First-principles data

1. Fe3O10V2 (P-1): r²SCAN+U maximum local moment m_max 3.94 μ_B, magnetisation μ0M 0.00 T, energy of the lowest non-ferromagnetic order relative to the ferromagnetic state -52 meV per magnetic atom
2. F7Li3Tl2 (R3m): DFT-r2SCAN crystallographic density Dx 5.70 g/cc, formation energy ΔEcp relative to the most competing phases 57 meV atom⁻¹, cohesive energy 3.79 eV/atom
3. CsFeSe2 (C2/c), transition: Néel: r²SCAN+rVV10 fit to orders, mean field Néel temperature in the mean-field approximation from a fit to the energies of magnetic configurations 2426 K
4. AgTaS2 (P63mc): r²SCAN+rVV10 crystallographic density Dx 8.21 g/cc, formation energy ΔEcp relative to the most competing phases 42 meV atom⁻¹, cohesive energy 5.29 eV/atom, DOS at EF 0.07 per eV per atom
5. Ni4P3Sn (Pmn21): DFT-r2SCAN average volume per atom 13.4 Å³/atom
6. CrLiTe2 (Pnnm): DFT-r2SCAN average volume per atom 22.7 Å³/atom
7. CaO21Pb6Ti7 (P4mm): r²SCAN+rVV10 heat of formation -2.72 eV/atom
8. B1 cadmium monoxide: DFT-r2SCAN crystallographic density Dx 8.18 g/cc, cohesive energy 3.21 eV/atom [lab value: density 8.2386 g/cm³ (monteponite, X-ray), cohesive energy 3.2 eV per atom (rocksalt)]
9. ThAs (Fm-3m): DFT-r2SCAN crystallographic density Dx 9.38 g/cc, formation energy ΔEcp relative to the most competing phases -232 meV atom⁻¹, cohesive energy 6.01 eV/atom, DOS at EF 0.65 per eV per atom
10. Be3O12Sr3W2 (Ia-3d): DFT-r2SCAN crystallographic density Dx 6.22 g/cc, formation energy ΔEcp relative to the most competing phases 127 meV atom⁻¹, cohesive energy 6.16 eV/atom
11. MnN4V3 (Pm-3m): DFT-r2SCAN crystallographic density Dx 6.09 g/cc, formation energy ΔEcp relative to the most competing phases 114 meV atom⁻¹, cohesive energy 5.60 eV/atom, DOS at EF 0.61 per eV per atom
12. SmCu2O4 (C2/c): DFT-r2SCAN (remark: 4f moments left out) net magnetization 0.00 μB/atom
13. CaNaO4Sb (P2/m), compare: mixture: DFT-PBEsol V0 (PBEsol) 12.71 Å³/atom, E_f (PBEsol) -2.095 eV/atom
14. CuLuS2 (Pnma): DFT-PBE calculated minimum vertical gap between the valence and conduction bands 1.72 eV
15. cadmium diphosphate (P-31m): DFT-r2SCAN heat of formation -2.04 eV/atom
16. H3IN (R-3m): r²SCAN+D4 average volume per atom 15.7 Å³/atom
17. CsInTe3 (P21/c), compare: mixture: DFT-PBEsol GGA-PBEsol bandgap Eg 0.93 eV
18. tavorite-type iron(III) hydroxide sulfate: DFT-r2SCAN crystallographic density Dx 3.21 g/cc, formation energy ΔEcp relative to the most competing phases -7 meV atom⁻¹, cohesive energy 4.47 eV/atom
19. Cu2S4Sn (R-3m), element: Sn: r²SCAN, calibrated ¹¹⁹Sn isomer shift 2.09 mm/s
20. InLuRh (Pnma): DFT-r2SCAN bulk modulus B0 113 GPa
21. Cr2Li2O11Si2 (P1): DFT-r2SCAN crystallographic density Dx 2.45 g/cc, formation energy ΔEcp relative to the most competing phases 18 meV atom⁻¹, cohesive energy 5.32 eV/atom
22. AgAuS (P4122): DFT-r2SCAN crystallographic density Dx 7.38 g/cc, formation energy ΔEcp relative to the most competing phases 17 meV atom⁻¹, cohesive energy 3.17 eV/atom [lab value: AgAuS (petrovskaite): density 9.44 g/cm³ (X-ray density)]
23. KScW2O8 (P2/c): DFT-HSE06 calculated minimum vertical gap between the valence and conduction bands 4.76 eV
24. B2O9SrTa2 (R32): DFT-r2SCAN average volume per atom 12.0 Å³/atom
25. AuBS2 (Ibam): HSEsol net magnetization 0.00 μB/atom
26. Ge2LiNa3O6 (C2/m): a learned potential, on a structure that the potential relaxed and DFT didn't MLIP-relaxed volume (no DFT relaxation) 9.69 Å³/atom, formation energy from a machine-learning potential on its own relaxed structure without DFT relaxation -2.090 eV/atom, energy relative to competing phases from a machine-learning potential, on a geometry optimized with the potential but not with DFT 36 meV atom⁻¹
27. Mn2Fe4AlS8 (C2): DFT-r2SCAN (remark: the magnetic order is undecided) maximum local moment m_max 4.04 μ_B, magnetisation μ0M 0.00 T, magnitude of the spin polarization at the Fermi level 0.0 %, energy of the lowest non-ferromagnetic order relative to the ferromagnetic state -247.5 meV per magnetic atom
28. Fe2O12Y5 (C2): r²SCAN+U net magnetization 0.37 μB/atom
29. Br2IW (Cmcm): r²SCAN+U+rVV10 calculated minimum vertical gap between the valence and conduction bands 2.98 eV
30. BTON (Pmma), ISPIN = 1: DFT-PBE heat of formation -2.36 eV/atom
31. CuRuO3 (C2): DFT-r2SCAN heat of formation -0.90 eV/atom
32. BCaHO3 (P21): DFT-r2SCAN net magnetization 0.00 μB/atom